Simulation summary

TaWAl2 in Pm | r²SCAN | incompressibility: 184 GPa
WTaS2Se2 in P-6m2 | HSE06+D3(BJ) | incompressibility: 71 GPa
Mg2In2S3Te2 in P-3m1 | rev-vdW-DF2 | incompressibility: 32 GPa
Ga₅NAs₄ in No. 82 | GGA-PBEsol | incompressibility: 83 GPa
HfPS in P4/nmm | MACE-MPA-0 (machine-learned potential) | incompressibility: 101 GPa
Al4PAsSb2 in R3m | GGA-PBEsol | incompressibility: 63 GPa
Pd₄PtAg₄ intermetallic in No. 139 | EAM (force field) | incompressibility: 149 GPa
TlAlPAs in No. 160 | r²SCAN | incompressibility: 65 GPa
MgCu2Zn4 in I4/mmm | GGA-PBEsol | incompressibility: 100 GPa
In₃Ga₂P₄Sb in No. 160 | GGA-PBEsol | incompressibility: 64 GPa
SrCaCd₂ intermetallic in No. 225 | PET-MAD-S 1.6 (machine-learned potential) | incompressibility: 31 GPa
barium metaphosphate in No. 162 | PET-MAD-S 1.6 (machine-learned potential) | incompressibility: 147 GPa